Calculated properties

r²SCAN with HSE06 band edges + a polaron self-interaction correction predicts that an yttrium dopant on a zirconium site (Y$_\text{Zr}$) in zirconium silicate (ZrSiO$_4$) [I4$_1$/amd, No. 141] (remark: less sure for a partly filled d or f shell; the host's gap may be too narrow; this method missed its lab check) has a transition level above valence band (0/-1) of 0.81 eV and a transition level below conduction band (0/-1) of 5.64 eV.

DD-RSH-CAM predicts that an interstitial zinc atom (Zn$_\text{i}$) in wurtzite beryllium oxide [P6$_3$mc, No. 186] (remark: a lower state may be missing; a charge may not be stable; the host's gap may be too wide; this method missed its lab check) has a transition level above valence band (-2/-3) of 10.08 eV, a transition level below conduction band (-2/-3) of 1.59 eV, a transition level above valence band (-3/-4) of 10.27 eV and a transition level below conduction band (-3/-4) of 1.40 eV.

DD-r²SCAN predicts that a germanium–vacancy defect pair (Ge$_\text{La}$–Va$_\text{O}$) in hexagonal lanthanum oxide (lowest formation energy configuration for each q) (remark: not checked against measurements) has a transition level above valence band (+1/-1) of 4.62 eV, a pressure coefficient of the transition level's height above the valence band (+1/-1) of 17 meV/GPa and a pressure coefficient of the transition level's depth below the conduction band (+1/-1) of -14 meV/GPa.

r²SCAN+rVV10 + SOC gives an adatom of Zr on free-standing monolayer 1T-ZrS2 (remark: such values missed their lab check) a transition level above valence band (+2/+1) of 0.64 eV, a transition level below conduction band (+2/+1) of 0.86 eV, a transition level relative to the vacuum level (+2/+1) of -6.12 eV, a transition level above valence band (+1/0) of 1.06 eV, a transition level below conduction band (+1/0) of 0.44 eV and a transition level relative to the vacuum level (+1/0) of -5.70 eV.

r²SCAN+rVV10 predicts that K adatom on free-standing monolayer 2H-MoSe$_2$ (remark: depends on the cell's size; a carrier spreads over the cell; such values missed their lab check) has a transition level above valence band (+1/0) of 1.23 eV, a transition level below conduction band (+1/0) of 0.34 eV and a transition level relative to the vacuum level (+1/0) of -4.35 eV.

hybrid DFT (HSE06) gives an interstitial boron atom (B$_\text{i}$) in fluorite calcium fluoride (remark: a lower state may be missing; the host's gap may be too narrow; this method missed its lab check) a transition level above valence band (-1/-3) of 8.84 eV and a transition level below conduction band (-1/-3) of 0.60 eV.

G0W0 from r²SCAN + r²SCAN relaxation energies gives a phosphorus dopant on a nitrogen site (P$_\text{N}$) in cubic boron nitride (remark: the host's gap may be too narrow; not converged with the cell's size; not checked against measurements) a transition level above valence band (+1/0) of 0.50 eV.

DD-RSH-CAM gives a germanium dopant on a zirconium site (Ge$_\text{Zr}$) in monoclinic zirconia (remark: the carriers may be the host's own; a charge may not be stable) a transition level above valence band (+2/0) of 1.74 eV and a transition level below conduction band (+2/0) of 4.55 eV.

r²SCAN+rVV10 + SOC predicts that substitutional defect Sb_S in an unsupported 1T-HfS$_2$ sheet one monolayer thick (remark: such values missed their lab check) has a transition level above valence band (+2/+1) of 0.22 eV, a transition level below conduction band (+2/+1) of 1.34 eV, a transition level relative to the vacuum level (+2/+1) of -6.42 eV, a transition level above valence band (+1/0) of 0.74 eV, a transition level below conduction band (+1/0) of 0.82 eV and a transition level relative to the vacuum level (+1/0) of -5.90 eV.

DFT (r2SCAN) gives a vacancy–vacancy defect pair (Va$_\text{O}$–Va$_\text{O}$) in ferroelectric orthorhombic hafnium oxide (lowest formation energy configuration for each q) (remark: the pair may not be bound; a doubtful electronic state; its two charges lie on unlike sites or axes; not checked against measurements) a transition level above valence band (+4/+2) of 2.90 eV, a pressure coefficient of the transition level's height above the valence band (+4/+2) of -4 meV/GPa and a pressure coefficient of the transition level's depth below the conduction band (+4/+2) of 15 meV/GPa.

r²SCAN+rVV10 on r²SCAN geometries gives interstitial Mn in amorphous SiO$_2$ (ground-state site in each structural model, averaged over models) (remark: not checked against measurements; a learned potential made the glass; inside a band) a transition level above valence band (+3/+2) of -1.33 eV.

DD-RSH-CAM gives Pt on Ti's site in rutile TiO2 [P42/mnm] (remark: spin-orbit coupling matters here, and is left out; less sure for a partly filled d or f shell) a transition level above valence band (0/-1) of 3.14 eV, a transition level below conduction band (0/-1) of 0.93 eV, a transition level above valence band (-1/-2) of 3.57 eV and a transition level below conduction band (-1/-2) of 0.50 eV.

rev-vdW-DF2 gives an adatom of H on free-standing monolayer 2H-MoS2 (remark: such values missed their lab check) a transition level above valence band (+1/0) of 0.99 eV, a transition level below conduction band (+1/0) of 0.74 eV, a transition level relative to the vacuum level (+1/0) of -5.17 eV, a transition level above valence band (0/-1) of 1.64 eV, a transition level below conduction band (0/-1) of 0.08 eV and a transition level relative to the vacuum level (0/-1) of -4.52 eV.

r²SCAN with HSE06 band edges predicts that a silver dopant on a silicon site (Ag$_\text{Si}$) in quartz (silica) [P3$_2$21, No. 154] (remark: less sure for a partly filled d or f shell; an unsure finite-size correction; the host's gap may be too narrow) has a transition level above valence band (-1/-2) of 4.69 eV, a transition level below conduction band (-1/-2) of 3.10 eV, a transition level above valence band (-2/-3) of 6.66 eV and a transition level below conduction band (-2/-3) of 1.13 eV.

hybrid DFT (HSE06) predicts that an interstitial chlorine atom (Cl$_\text{i}$) in α-aluminum fluoride (remark: a lower state may be missing; the host's gap may be too narrow; the guest may have taken a host atom's site; this method missed its lab check) has a transition level above valence band (0/-1) of 5.26 eV and a transition level below conduction band (0/-1) of 5.28 eV.

DD-r²SCAN gives gallium on a lattice site (Ga$_\text{C}$) in carbon (C) [Fd$\bar{3}$m, No. 227] (M$_{tot}$ = 1 μ_B at q = 0, M$_{tot}$ = 0 μ_B at q = -1) a transition level above valence band (0/-1) of 1.13 eV and a transition level below conduction band (0/-1) of 4.46 eV.